Calculated properties

Ag at the Σ3(112)[1$\bar{1}$0] symmetric tilt GB in fcc Ir, substituting for Ir, 1.38 solute atoms per nm² by PBEsol+SOC + Landauer transport (remark: the same calculation in r2SCAN missed its lab check on pure metals' clean boundaries; may not be converged) → impurity-induced excess boundary resistance (resistance × area) 0.021 fΩ m², areal resistance 0.622 fΩ m², mean reflection coefficient for electrons 54.2 %, area-normalized Landauer conductance 0.8708 ×10¹⁵ S/m²
substitutional W on the Al site at the Σ5(210)[001] symmetric tilt grain boundary of CsCl-type NiAl, 1.36 solute atoms per nm² by PBEsol + Landauer transport (remark: the same calculation in r2SCAN missed its lab check on pure metals' clean boundaries; may not be converged) → impurity-induced excess boundary resistance (resistance × area) 0.212 fΩ m², areal resistance 0.995 fΩ m², mean reflection coefficient for electrons 50.4 %, area-normalized Landauer conductance 0.5070 ×10¹⁵ S/m²